First-principles data

At the PBEsol on HSE06 geometries level, nitrogen substituting for oxygen adjacent to the fluorine interstitial in α-quartz SiO2 (-1 charge state, S = 1/2, symmetry close to C1) shows a sum of F atomic spin populations of 0.11 electrons, a sum of N atomic spin populations of 0.79 electrons, a sum of O atomic spin populations of 0.08 electrons and a sum of Si atomic spin populations of 0.02 electrons.
At the r2SCAN on HSE06 geometries level, fluorine substituting for oxygen adjacent to an oxygen vacancy defect in monoclinic ZrO2 (P21/c) (S = 1/2 center of charge 0 and roughly C1 symmetry, on one O site coordinated by 4 Zr at 2.21 Å on average and another by 3 Zr at 2.09 Å on average) shows a sum of F atomic spin populations of 0.04 electrons, a sum of O atomic spin populations of 0.23 electrons and a sum of Zr atomic spin populations of 0.73 electrons.
According to r2SCAN on HSE06 geometries, fluorine substituting for oxygen adjacent to the hydrogen interstitial in m-HfO2 (charge state +1, total spin 1/2, O site with CN = 3 (avg. O–Hf 2.08 Å), point group ≈ C1) (remark: this charge is never the stable one) has a sum of F atomic spin populations of 0.00 electrons, a sum of H atomic spin populations of 0.01 electrons, a sum of Hf atomic spin populations of 0.63 electrons and a sum of O atomic spin populations of 0.36 electrons.
At the hybrid DFT (HSE06) level, fluorine substituting for oxygen adjacent to lithium substituting for zinc in monoclinic ZnGaInO4 (P2/m) (row-ordered Ga/Zn, charge state +1, S = 1/2, O site coordinated by 3 In and 1 Zn at an average of 2.12 Å, approximately Cs symmetry) shows a sum of F atomic spin populations of 0.00 electrons, a sum of Ga atomic spin populations of -0.02 electrons, a sum of In atomic spin populations of 0.00 electrons, a sum of Li atomic spin populations of 0.00 electrons, a sum of O atomic spin populations of 1.01 electrons and a sum of Zn atomic spin populations of 0.01 electrons.
At the hybrid DFT (HSE06) level, the fluorine interstitial in GaN (net charge 0, electron spin 1/2, roughly Cs local symmetry) (remark: this charge is never the stable one) shows a sum of F atomic spin populations of 0.07 electrons, a sum of Ga atomic spin populations of -0.01 electrons and a sum of N atomic spin populations of 0.94 electrons.
According to r2SCAN on HSE06 geometries, Zn on Si's site next to interstitial F in diamond cubic Si (Fd-3m) (charge +1, spin 1, about Cs symmetry) (remark: the ground state is unsure; not fully relaxed; sensitive to the k-mesh) has a sum of F atomic spin populations of 0.02 electrons, a sum of Si atomic spin populations of 1.78 electrons and a sum of Zn atomic spin populations of 0.19 electrons.